DFT results

* alpha-quartz SiO2 in P3_221, Si-site Zn (ZnSi), charge -1, spin 1/2, about C2 symmetry, nucleus: Si with 4 O at 1.60 to 1.61 Å, 4.1 Å from the atom with the most spin, mean of 2 alike: HSE06 (remark: the isotropic part lacks core polarization) isotropic ²⁹Si hyperfine parameter A_iso -0.79 MHz, anisotropic ²⁹Si hyperfine constant b (A∥ = a + 2b) -0.24 MHz
* Si-I, Fe interstitial (Fe_i), charge 0, spin 1, about Td symmetry, nucleus: Si with 4 Si at 2.34 to 2.38 Å and 1 Fe at 2.40 Å, 2.4 Å from the atom with the most spin, mean of 4 alike: DD-PBE0 on HSE06 geometries (remark: the isotropic part lacks core polarization) isotropic ²⁹Si hyperfine parameter A_iso 3.29 MHz, anisotropic ²⁹Si hyperfine constant b (A∥ = a + 2b) 2.05 MHz
* 4H-SiC in P6_3mc, Si vacancy complexed with antisite C on the Si sublattice (VSi–CSi), 4H polytype, charge -1, spin 3/2, on the hexagonal site of Si and the quasi-cubic site of Si, about Cs symmetry, nucleus: Si with 4 C at 1.82 to 1.90 Å, 3.79 Å from the atom with the most spin, mean of 2 alike: r²SCAN on HSE06 geometries (remark: the isotropic part lacks core polarization) isotropic ²⁹Si hyperfine parameter A_iso 9.68 MHz, anisotropic ²⁹Si hyperfine constant b (A∥ = a + 2b) -0.20 MHz
* beta-Si3N4 in P6_3/m, Si-site Mg (MgSi), charge -1, spin 1/2, about Cs symmetry, nucleus: Si with 4 N at 1.73 to 1.74 Å, 3.34 Å from the atom with the most spin, mean of 4 alike: r²SCAN on HSE06 geometries (remark: the isotropic part lacks core polarization) isotropic ²⁹Si hyperfine parameter A_iso 3.98 MHz, anisotropic ²⁹Si hyperfine constant b (A∥ = a + 2b) -0.54 MHz